First-principles data

a-InGaZnO$_4$, O atom (bonded to 1 In, 2 Ga and 1 Zn; 3.70 Å from the defect) at an O vacancy (charge +2; the missing O was bonded to 2 In and 2 Zn; nearest metals Zn at 2.2 Å, In at 2.3 Å, In at 2.4 Å, Zn at 2.5 Å and Zn at 3.4 Å) by HSE06 on r²SCAN geometries (remark: such values missed their lab check; a learned potential made the glass) -> NQCC C_Q for ¹⁷O 3.42 MHz